Simulation summary

elementary step Ir(acac)(CO)2* → Ir(CH3C(O)CC(CH3)O)(CO)2* + H* on CH3-precovered Ir(211) (6.6 CH3/nm²), 1.82 nm² cell, acac: acetylacetonate
functional: rev-vdW-DF2
remark: this method missed its lab check on clean surfaces' barriers; the top lies below the separated reactants or products
barrier height from the adsorbed reactant to the transition state: -0.01 eV
ETS − E(gas-phase reactant): -1.49 eV
ΔΔE_TS (covered − clean, each vs. gas phase): 1.83 eV

reaction Rh(Me-amd)(CO)2* → Rh(CO)2* + Me-amd* on Rh(111) precovered with 15.9 Zn per nm², 1.57 nm² cell, Me-amd: N,N'-dimethylacetamidinate
functional: optB88-vdW//rev-vdW-DF2
remark: the same calculation in rev-vdW-DF2 missed its lab check on clean surfaces' barriers; the saddle is mainly another motion than the bond's breaking
barrier height from the adsorbed reactant to the transition state: 0.19 eV
ETS − E(gas-phase reactant): -1.26 eV
ΔΔE_TS (covered − clean, each vs. gas phase): 2.00 eV